First-principles data

formula  system  theory  remark  result
bare, unpassivated (110) RuAl  F atom (bonded to Ti, and to Al of the surface; one of 2 alike) of intact adsorbed TiF4, coverage 1.00 per nm²  r²SCAN ΔSCF on r²SCAN+rVV10 geometries  its lab check passed, but had no case like this  core-level F 1s binding energy (from the Fermi level, calibrated to one measured line) 684.62 eV
a-Al$_2$O$_3$ with F coverage of 7.2 nm⁻²  F atom (in F6Mo; bonded to Mo, and to Al of the surface; one of 4 alike) of reacted MoF6 (turned into F6MoO (with O from the slab, on Al)), coverage 0.90 per nm²  PBEsol ΔSCF on r²SCAN+rVV10 geometries  its lab check passed, but had no case like this; one small patch, and a learned potential made the glass; the surface is metastable, as it has a lower form; other products may be lower  core-level F 1s binding energy (from the vacuum level of the adsorbate-free surface, calibrated to one measured line) 692.51 eV
bare CoSi2(111), ending in a Si-Co-Si trilayer  F atom (bonded to C; F-C 1.37 Å; one of 4 alike) of intact adsorbed hexafluorobutadiene, coverage 0.91 per nm²  RPBE ΔSCF on r²SCAN+rVV10 geometries  its lab check passed, but had no case like this; at best metastable, as a reacted form is lower  core-level F 1s binding energy (from the Fermi level, calibrated to one measured line) 685.87 eV
pristine surface of amorphous InGaZnO$_4$  F atom (in CF; bonded to C) of reacted CF2 (split into CF (on Ga and O) and F (on Ga and Zn)), coverage 0.86 per nm²  HSE06 ΔSCF on r²SCAN+rVV10 geometries  its lab check passed, but had no case like this; one small patch, and a learned potential made the glass; other products may be lower; less sure, as electrons probably drifted into a level that the hole pulls down  core-level F 1s binding energy (from the vacuum level of the adsorbate-free surface, calibrated to one measured line) 694.16 eV
SiO$_2$ on 4H-SiC(0001) and (000-1) (model 2)  added F atom (bonded to 1 Si at 1.59 Å; 0.7 Å into the amorphous SiO2 from the interface at the Si face (0001) of 4H-SiC) at a Si dangling bond (backed by three C) with added F (charge 0; 0.1 Å into the 4H-SiC from the interface at the Si face (0001) of 4H-SiC) in a stack  r²SCAN ΔSCF on HSE06 geometries  atoms' shifts narrowly missed their lab check; one small model of the interface  core-level F 1s binding energy (from the valence band maximum of 4H-SiC, calibrated to one measured line) 684.60 eV
gaseous sulfur tetrafluoride (SF4)  F atom (bonded to S; F-S 1.66 Å; one of 2 alike), isolated molecule  HSE06 ΔSCF on r²SCAN+rVV10 geometries  -  core-level F 1s binding energy (from the vacuum level, calibrated to one measured line) 692.75 eV; core-level F 1s binding-energy shift (relative to F bonded to H in gaseous HF) -1.56 eV
bare TiN(100)  F atom (bonded to Ti of the surface; one of 2 alike) of reacted F2 (split into 2 × F (on Ti)), coverage 0.86 per nm²  RPBE ΔSCF on r²SCAN+rVV10 geometries  its lab check passed, but had no case like this; other products may be lower  core-level F 1s binding energy (from the Fermi level, calibrated to one measured line) 683.82 eV
p(2×1)-O/Mo(110) (0.5 ML, threefold hollow)  F atom (in F5W; bonded to W, and to Mo of the surface; one of 2 alike) of the adsorbed product of the step WF6 → WF5* + F*, coverage 0.89 per nm²  RPBE ΔSCF on r²SCAN+rVV10 geometries  its lab check passed, but had no case like this; the product may have lower forms  core-level F 1s binding energy (from the Fermi level, calibrated to one measured line) 684.32 eV
hydroxylated α-cristobalite SiO$_2$(101) (single silanols, 4.9 OH/nm²)  F atom (bonded to Ga) of intact adsorbed GaF3, coverage 0.61 per nm²  PBEsol ΔSCF on r²SCAN+rVV10 geometries  its lab check passed, but had no case like this  core-level F 1s binding energy (from the vacuum level of the adsorbate-free surface, calibrated to one measured line) 690.91 eV
hydroxylated monoclinic HfO$_2$($\bar{1}$11) surface (2.3 terminal OH/nm², 2.3 bridging OH/nm²)  F atom (bonded to Cl) of intact adsorbed ClF3, coverage 0.76 per nm²  HSE06 ΔSCF on r²SCAN+rVV10 geometries  its lab check passed, but had no case like this; partly dissociated, with a bond stretched by over 18%; at best metastable, as a reacted form is lower; less sure, as electrons probably drifted into a level that the hole pulls down  core-level F 1s binding energy (from the vacuum level of the adsorbate-free surface, calibrated to one measured line) 689.04 eV
fluorine-passivated Si(100)-2×1 surface with a single F on every dimer atom  surface F atom (bonded to In of the adsorbate; 1.1 Å below the adsorbate-free surface's top heavy atom) beside reacted InMe3 (split into C2H6FIn (with F from the slab, with no bond to the surface) and CH3 (on Si)), coverage 0.85 per nm²  HSE06 ΔSCF on r²SCAN+rVV10 geometries  its lab check passed, but had no case like this; other products may be lower  core-level F 1s binding energy (from the vacuum level of the adsorbate-free surface, calibrated to one measured line) 689.30 eV
bare (010) surface of NiSi (space group Pnma, b < a and b < c)  F atom (bonded to N; one of 3 alike) of intact adsorbed NF3, coverage 0.89 per nm²  r²SCAN ΔSCF on r²SCAN+rVV10 geometries  its lab check passed, but had no case like this; the thin slab distorts; the surface is metastable, as it has a lower form; at best metastable, as a reacted form is lower  core-level F 1s binding energy (from the Fermi level, calibrated to one measured line) 686.48 eV
(2×2) phase of fcc-site O on Ir(111) at 1/4 ML coverage  F atom (bonded to Si; one of 2 alike) of intact adsorbed SiF2, coverage 0.98 per nm²  r²SCAN ΔSCF on r²SCAN+rVV10 geometries  its lab check passed, but had no case like this; a bond of the surface opens  core-level F 1s binding energy (from the Fermi level, calibrated to one measured line) 684.76 eV
Ru(0001) (clean surface)  F atom (bonded to 3 Ru of the surface) of the adsorbed product of the step WF6 → WF5* + F*, coverage 0.99 per nm²  RPBE ΔSCF on r²SCAN+rVV10 geometries  its lab check passed, but had no case like this; the product may have lower forms  core-level F 1s binding energy (from the Fermi level, calibrated to one measured line) 683.15 eV
Rh(111) (clean surface)  F atom (bonded to Rh of the surface; one of 2 alike) of reacted SF6 (split into F3S (on Rh) and 3 × F (on Rh)), coverage 1.01 per nm²  PBEsol ΔSCF on r²SCAN+rVV10 geometries  its lab check passed, but had no case like this; other products may be lower  core-level F 1s binding energy (from the Fermi level, calibrated to one measured line) 682.91 eV
4H-SiC(0001) surface with one OH bonded to each topmost Si atom  F atom (bonded to B; accepting an H bond from O; one of 2 alike) of intact adsorbed BF3, coverage 1.02 per nm²  r²SCAN ΔSCF on r²SCAN+rVV10 geometries  its lab check passed, but had no case like this; an idealized termination  core-level F 1s binding energy (from the vacuum level of the adsorbate-free surface, calibrated to one measured line) 691.16 eV